Simulation summary

| Compound | Symmetry | System | Method | Result |
|---|---|---|---|---|
| chalcopyrite MgGeP2 | - | rhodium incorporated on the germanium sublattice, 1 in 8 | DFT-HSE06 | calculated energy gap between occupied and unoccupied states 0.000 eV; net μ_spin per cell 1 μ_B; largest on-site spin moment 0.371 μ_B |
| Pb2SnSeTe2 | P1, no. 1 | - | DFT (LDA) | calculated energy gap between occupied and unoccupied states 0.183 eV |